orthorhombic Hf₄Fe₄Ir₂Rh₂AlIn₃ (Fmm2) by r²SCAN => ρ 12.72 g/cm³, average nearest-neighbour interatomic distance 2.675 Å, lattice constant a 8.876 Å, unit-cell edge length b 8.894 Å, length of lattice vector c 12.56 Å, mean nearest-neighbour (NN) distance of aluminum for a coordination number of 8 2.646 Å
Y2CF2 (P-3m1), (11-20) surface, 7.3 Å film by HSE06 => electron affinity 1.5 eV